First-principles data

Within r2SCAN on r2SCAN+rVV10 geometries, a surface Zn atom (bonded to 4 O, and to F of the adsorbate; 1.1 Å below the adsorbate-free surface's top heavy atom) beside reacted ClF3 (split into ClF2 (on O and Zn) and F (on Zn)) on hydroxyl-terminated wurtzite ZnO(0001) with bridging OH at a surface density of 5.6 nm⁻² (surface coverage 0.92 nm⁻²) (remark: the slab has an unscreened polarization field; other products may be lower) is found to have a net Bader charge of the zinc atom in the ground state of 1.35 e and a final-state partial charge on Zn from Bader analysis, including the charge of the core hole of 1.94 e.
W_Hf-V_Hf in monoclinic hafnia (total magnetic moment 0 μB for q = 0 and 1 μB for q = -1) was studied in HSE06 (remark: one charge is never the lowest (negative U); the host also self-traps holes; such energies were too low in their lab check), where its vertical photoionization energy for hole emission from charge state 0 equals 4.63 eV.
Within LAK on r2SCAN geometries, an In atom (bonded to 5 O at 2.04 to 2.48 Å) in amorphous InGaZnO_x (In/Ga/Zn molar ratio 3/1/1) (quenched, defect-free, sample ID 6) (remark: such values missed their lab check, which had only other elements; a learned potential made the glass) is found to have a ¹¹⁵In quadrupolar coupling constant C_Q of -351 MHz.
the reaction CoH(PF3)4* → Co(PF3)4* + H* on Si-terminated CoSi2(111) precovered with 4.0 CH3 per nm² (cell cross-section 1.49 nm^2) was studied in harmonic transition-state theory on r2SCAN+rVV10//rev-vdW-DF2 (remark: the same calculation in rev-vdW-DF2 missed its lab check on clean surfaces' barriers; the saddle has no imaginary mode on a rigid slab; may be too fast, as any rise to the separated fragments isn't counted), where its log10 of the forward rate coefficient in s⁻¹ at 200 °C equals 7.7, its log10 of the forward rate coefficient in s⁻¹ at 300 °C equals 8.6, its log10 of the forward rate coefficient in s⁻¹ at 400 °C equals 9.1 and its log10(reaction probability per collision from the gas) at 300 °C, site blocking by the layer ignored equals -5.6.